DFT results

## HfIrRh2 (P4/mmm), neutral Hf vacancy, 32-atom cell
LDA results
electronic density of states near the Fermi level (within about 0.4 eV): 0.916 states/eV per atom